crystal & symmetry & theory & remark & magnetic moment per atom [Bohr magnetons per atom] \\
\hline
FeRhO3 & #194 & DFT-HSE06 & - & 0.00 \\
Au5SbS4 & #57 & r2SCAN+rVV10 & - & 0.00 \\
Ta2CoB2 & #127 & DFT-PBEsol & the magnetic order is undecided & 0.00 \\
GeSiSe4 & P21 & r2SCAN+rVV10 & - & 0.00 \\
FeAl2 & #70 & DFT-r2SCAN & - & 0.51 \\
SrGeRuO5 & #15 & DFT-r2SCAN & - & 0.00 \\
Cu3Os4O12 & #12 & r2SCAN+U & the magnetic order is undecided & 0.00 \\
Ce2Co3P2N2 & #63 & r2SCAN+rVV10 & the magnetic order is undecided & 0.07 \\
Y2Cu2O5 & #55 & r2SCAN+U & - & 0.00 \\
CeYPaO6 & #65 & DFT-r2SCAN & - & 0.00 \\
Pd3Se & #63 & DFT-r2SCAN & - & 0.00 \\
GaNbWS5 & Pm & r2SCAN+rVV10 & - & 0.00 \\